{"formula": "non-crystalline SiO2 with 4.1 F atoms per square nanometre", "case": "etch step (*O)SiF3 + Cl(g) → *O• + SiClF3(g) (Cl• breaking the last Si-O back bond, from the Si side; once the site has reacted with 2 HF), one Si at the site coordinated before the step to F at 1.56, 1.57 and 1.57 Å and O at 1.60 Å, 1.45 nm² simulation cell", "xc": "r²SCAN+rVV10", "remark": "this method missed its lab check on barriers; one patch of a glass that a learned potential made; one site of one small amorphous model; semilocal DFT tends to lower or remove radicals' barriers; the surface is metastable, as it has a lower form; without the halogen atom's spin-orbit coupling", "relative energy of the transition state, with the separated reactants as zero [eV]": 1.11}
{"formula": "non-crystalline SiO2 layer over a non-crystalline InGaZnO4 underlayer", "case": "O atom (bonded to 1 H at 1.02 Å and 2 Ga at 1.86 to 2.02 Å; bonded to the added H; 4.2 Å into the amorphous InGaZnO4 from the interface) at a Ga vacancy with added H (charge -2; 3.0 Å into the amorphous InGaZnO4 from the interface) in a stack", "xc": "PBEsol ΔSCF on HSE06 geometries", "remark": "atoms' shifts narrowly missed their lab check; one small model of the interface; includes a wider rearrangement of the stack", "defect-induced shift in the O 1s binding energy of the same atom [eV]": -0.07, "initial-state contribution to the O 1s core-level shift relative to the same atom without the defect [eV]": -0.40, "final-state term of ΔEB(O 1s) relative to the same atom in the defect-free model [eV]": 0.33}
{"formula": "RuSi", "sg": "No. 221", "case": "(111) equi-biaxial tensile straining with free Poisson relaxation perpendicular to the plane", "xc": "DFT-r2SCAN", "initial biaxial modulus [GPa]": 332}
{"formula": "TaSi2", "sg": "P6222", "case": "C40 structure, in shear on (0001) along [-12-10], other stresses relaxed", "xc": "RPBE", "true shear stress at a shear strain of 19.2% [GPa]": 19.4, "true shear stress at a shear strain of 21% [GPa]": 19.2, "true shear stress at a shear strain of 24.5% [GPa]": 6.43}
{"formula": "bare GaN(10-10) surface", "case": "ordered monolayer of the phosphonic acid C11H25O3P (R-PO(OH)2 → RPO3H* + H*, R = undecyl, H* on a surface anion)", "xc": "rev-vdW-DF2", "remark": "this kind of calculation missed its lab check; at one density or more, protons moved, so the layer isn't quite the equation's product", "SAM packing density with the lowest energy per adsorbate (2.43 vs 3.04 vs 4.06) [molecules/nm²]": 3.04}
{"formula": "C interstitial near the nitrided SiO2/4H-SiC interface on the polar faces", "case": "0.6 Å into the amorphous SiO2 from interface 2, the C face, (000-1), of 4H-SiC against nitrided SiO2, bonded to 1 N + 1 O + 1 Si at charge +2, bonded to 1 N + 1 O + 2 Si at charge -2", "xc": "HISS", "remark": "one site in one model; shallow levels aren't counted; includes a wider rearrangement of the stack", "stable charge state at the VBM of 4H-SiC [e]": 0.00, "stable charge state at the CBM of 4H-SiC [e]": -1}
{"formula": "baddeleyite-type HfO2", "case": "H interstitial complexed with Ta at the Hf position, total magnetic moment 1 μB for q = +1 and 0 μB for q = 0, metastable configuration at q = +1", "xc": "DFT-r2SCAN", "remark": "one charge is never the lowest (negative U); one vibration describes it poorly; from an extrapolated curve; such barriers missed their lab check, and real ones can be far lower", "ΔEb for electron capture, q = +1 (classical, from potential energy curves along the configuration coordinate) [eV]": 0.25, "Marcus electron-capture barrier, q = +1 [eV]": 0.00}
{"formula": "an O vacancy with added H and F near the interface of Al2O3 on GaN(0001)", "case": "0.8 Å into the amorphous Al2O3 from interface 1, the Ga face, (0001), of GaN against Al2O3", "xc": "HISS", "remark": "one site in one model; shallow levels aren't counted", "stable defect charge at EF − EV = 0, with EV that of GaN [e]": 2, "stable charge state for the Fermi level at the GaN conduction band minimum [e]": 0.00}
{"formula": "undercoordinated In with one dangling bond, two bonds to P and one to O near the interface of Al2O3-capped, In-terminated InP(001)", "case": "0.4 Å into the InP from interface 2, the lower cation-terminated (001) face of InP against Al2O3, total charge 0, reaction: In-H → H in one of that atom's back bonds", "xc": "HISS", "remark": "one path at one site in one model; the bonds that change differ from those named; not checked against measurements", "forward barrier height [eV]": 1.32}
{"formula": "the gas-phase ligand exchange Hf(N(CH3)2)4 + SiH(CH3)3 → HfH(N(CH3)2)3 + Si(CH3)3(N(CH3)2)", "xc": "ωB97X-D3(BJ)", "r(Hf–H) for the bond formed in the first product [Å]": 1.90, "Mayer bond order (MBO) of the newly formed Hf–H bond in the first product": 0.98, "q_Hirshfeld(Hf) in product 1 [e]": 0.61, "length of the newly formed Si–N bond in the second product [Å]": 1.74, "Si-N Mayer BO (bond formed, product 2)": 1.07, "Hirshfeld charge on Si in the second product [e]": 0.41}
{"formula": "the aqueous cleavage of the Si-H bond of SiH(OH)2-H by OH⁻", "case": "3 further explicit waters, etchant at 1 mol/L, associative path", "xc": "DLPNO-CCSD(T)/CBS//B3LYP-D4 plus ωB97M-V/SMD solvation", "remark": "this method missed its lab check", "ΔG‡ at 25 °C (maximum rise in G from the reactants or any prior minimum) [kJ/mol]": 49.9, "per-bond log10 TST rate (rate in s⁻¹) for 1 M etchant at T = 25 °C": 4.0}
{"formula": "In-Ga-Zn oxide (amorphous, 1:1:4 metal atomic ratio)", "case": "O atom (neighbours Zn at 1.88 Å (which has 3 O), Zn at 1.99 Å (4 O), In at 2.22 Å (5 O), In at 2.39 Å (6 O); 2.98 Å from the defect) at an O vacancy (charge +2; the missing O was bonded to 1 Ga and 2 Zn; nearest metals Zn at 2.1 Å, Zn at 2.3 Å, Ga at 2.9 Å, Zn at 3.1 Å and Zn at 3.2 Å), smeared by 1 eV, energy axis anchored to the peak position measured for ZnO", "xc": "r²SCAN with a full core hole", "remark": "such values missed their lab check; a learned potential made the glass", "onset energy of the oxygen K-edge NEXAFS spectrum at the 0.25 Mb level [eV]": 531.73, "O K-edge absorption centroid position in the 528–548 eV window [eV]": 538.15, "X-ray absorption peak energy Ep (O K edge, 1st of 3 peaks) [eV]": 533.5, "O K-edge absorption peak energy (2nd of 3 peaks) [eV]": 537.6, "energy of the 3rd of 3 absorption maxima at the oxygen K edge [eV]": 545.2}
{"formula": "HF attack on SiF3-CH2CH2SiH3 (a cluster representing SiC or SiCO) in water leading to Si–C cleavage", "case": "explicit solvation by 3 further H2O, 1 mol dm⁻³ etchant, by an associative mechanism", "xc": "ωB97M-V/C-PCM//B3LYP-D4", "remark": "this method missed its lab check", "relative Gibbs energy of the pre-reactive complex (25 °C, separated reactants as zero) [kJ/mol]": 37.5, "ΔG‡(TS1) relative to separated reactants (Si–F formation + 2 H transfers, 25 °C) [kJ/mol]": 58.6, "Gibbs free energy change for forming the intermediate adduct from the separated reactants at 25 °C [kJ/mol]": 40.3, "Gibbs energy of the second transition state relative to the separated reactants (Si-O forms, Si-C breaks and 2 H transfers, 25 °C) [kJ/mol]": 145.1, "relative Gibbs energy of the post-reaction complex (25 °C, separated reactants as zero) [kJ/mol]": -72.2}
{"formula": "In-Ga-Zn oxide (amorphous, 3:2:1 metal atomic ratio)", "case": "O atom (bonded to 1 In, 1 Ga and 1 Zn at 1.85 to 2.17 Å), sample 6, generated by quenching, no defect introduced", "xc": "DFT-r2SCAN", "remark": "such values missed their lab check; a learned potential made the glass", "¹⁷O quadrupole coupling constant (C_Q) [MHz]": 4.85, "asymmetry ηQ of the quadrupole coupling tensor": 0.57}
{"formula": "zinc-blende GaSb", "sg": "F-43m", "case": "vacancy of Sb, net spin 0 μB at charge +1 and 1 μB at charge 0", "xc": "DFT-r2SCAN", "remark": "one charge is never the lowest (negative U); the carrier changes its orbital on the way; one vibration describes it poorly; such barriers missed their lab check, and real ones can be far lower", "ΔEb for electron capture, q = +1 (classical, from potential energy curves along the configuration coordinate) [eV]": 0.03, "Marcus electron-capture barrier, q = +1 [eV]": 0.01, "hole capture barrier Eb (classical, CCD, initial charge state q = 0) [eV]": 0.01, "Marcus barrier for valence-band hole capture by the 0 charge state [eV]": 0.01}
{"formula": "SH- and H-passivated Ge(100)-2×1 (one of each per dimer, SH lining one side of the row and H the other)", "case": "Cl atom (in Cl3Hf; bonded to Hf; Cl-Hf 2.30 Å) of the adsorbed product of the step S-H* + HfCl4 → S-HfCl3* + HCl, adsorbed at an areal density of 0.78/nm²", "xc": "r²SCAN on r²SCAN+rVV10 geometries", "remark": "the product may have lower forms", "initial-state Bader charge of Cl (no core hole) [e]": -0.57, "Bader charge on core-ionised Cl, counting the hole's positive charge [e]": 0.12, "gain in QTAIM electron population of the adsorbate due to the core hole (exaggerates the charge transfer)": 0.27}
{"formula": "the reaction Zr(CH3O)(CH3)* → Zr(CH3O)* + CH3* on Si-terminated ZrSi2(021) (axes c < a < b)", "xc": "optB88-vdW//rev-vdW-DF2", "remark": "the same calculation in rev-vdW-DF2 missed its lab check", "Ea from the adsorbed reactant [eV]": 0.22}
{"formula": "zinc blende GaAs", "case": "missing As atom complexed with Be at the Ga position, charge -1, spin 1/2, about Cs symmetry, nucleus: Be with 3 As at 2.20 to 2.21 Å, part of the defect, 4.31 Å from the atom with the most spin", "xc": "PBEsol on HSE06 geometries", "remark": "this charge is never the stable one", "A_iso(⁹Be) [MHz]": -0.11, "⁹Be dipolar HFC constant A_dip (A∥ = A_iso + 2A_dip) [MHz]": -0.08, "⁹Be nuclear quadrupolar coupling constant CQ [MHz]": 1.60, "Voronoi spin population of the atom [electrons]": 0.003}
{"formula": "reaction Rh(acac)(cod)* → Rh(acac)* + cod* on Rh(100)", "case": "acac: acetylacetonate, cod: 1,5-cyclooctadiene", "xc": "harmonic transition-state theory on optB88-vdW//rev-vdW-DF2", "remark": "the same calculation in rev-vdW-DF2 missed its lab check on barriers; only an estimate, as no saddle converged", "log₁₀ of the forward rate constant kf (s⁻¹) at 200 °C": -5.5, "log₁₀ of the forward rate constant kf (s⁻¹) at 300 °C": -2.1, "log₁₀ of the forward rate constant kf (s⁻¹) at 400 °C": 0.4, "log₁₀(k_−1/s⁻¹), reverse step, per site with θ = 1 for each reacting adsorbate, T = 300 °C": -2.9, "log10 of the reaction probability per gas-surface collision at 300 °C": 0.0}
{"formula": "CH3OH* on tmm-precovered Ru(0001) (2.9 tmm/nm²)", "case": "1.02 nm² cell, tmm: trimethylenemethane", "xc": "rev-vdW-DF2", "C–H bond length in the adsorbate [Å]": 1.10, "C–O bond length in the adsorbate [Å]": 1.43, "O–H bond length in the adsorbate [Å]": 0.97}
{"formula": "short-circuited Pt(111)/wurtzite AlN(0001)/Pt(111) capacitor", "case": "8 cation planes thick, fcc Pt strained to fit the film, single domain, with 1/3 O added for each outermost cation at its top interface, polarized toward the top interface, at the interface that the polarization points away from", "xc": "r²SCAN+rVV10", "remark": "not checked against measurements; an electrode reconstructed; an interface reacted", "out-of-plane separation Δz between the film's outermost cations and the electrode's terminating plane [Å]": 2.63, "first-layer buckling of the electrode [Å]": 0.35, "σ_Bader (electrode half next to the interface) [e/nm²]": 1.14, "mean N Bader charge (outermost N sites of the film) [e]": -1.96, "height of the film's outermost N atom relative to its last cation plane [Å]": 0.51}
{"formula": "reaction Rh(CH2CHCH2)(CO)2* → Rh(CH2CHCH2)(CO)* + CO* on Si-terminated MnP-type RhSi(011) (axes b < a < c) precovered with 7.6 CH3 per nm²", "case": "1.58 nm² surface supercell", "xc": "harmonic transition-state theory on optB88-vdW//rev-vdW-DF2", "remark": "the same calculation in rev-vdW-DF2 missed its lab check on clean surfaces' barriers; the layer rearranges into a higher form than its reference, and a lower one may exist; the barrier may be far too high, as the path may not begin at the reactant's lowest pose; the search may have missed a lower arrangement of the layer; may be too fast, as any rise to the separated fragments isn't counted", "log₁₀ of the forward rate constant kf (s⁻¹) at 200 °C": 5.6, "log₁₀ of the forward rate constant kf (s⁻¹) at 300 °C": 6.9, "log₁₀ of the forward rate constant kf (s⁻¹) at 400 °C": 7.9}
{"formula": "solid Er(C9H15O2)3(bipy) (C9H15O2 has SMILES CC(C)C(=O)C=C([O-])C(C)C)", "case": "molecular crystal, space group P-1, 4 formula units per primitive cell", "xc": "rev-vdW-DF2", "dens. [g cm⁻³]": 1.406}
{"formula": "Re", "sg": "No. 194", "case": "vacancy-mediated Nb diffusion, on the Re sublattice, in a pair with one Re vacancy", "xc": "RPBE on r²SCAN geometries", "remark": "not checked against measurements", "migration barrier within the (001) plane [eV]": 1.60, "upper bound on the migration barrier for three-dimensional diffusion [eV]": 1.77, "highest saddle-point energy for solute jumps, relative to the most stable solute–vacancy pair [eV]": 0.27, "solute–vacancy binding energy (positive = attractive) [eV]": 0.32}